hybrid DFT (HSE06) predicts that PdNb₂S₅ [C2/m] has a theoretical bandgap of 0.00 eV. When it is measured, the band gap is 0 eV (a metal, no gap).
hybrid DFT (HSE06) predicts that Cs₂MgSn [P3₁21] has a theoretical smallest direct gap of 0.79 eV.